- Al4W in Cm, monoclinic: r²SCAN adsorption energy E_ads of O at the r2SCAN level -2.178 eV
- pyrite-type FeTe2 in Pa-3, (210) surface, slab: large: r²SCAN adsorption energy E_ads of O at the r2SCAN level 0.961 eV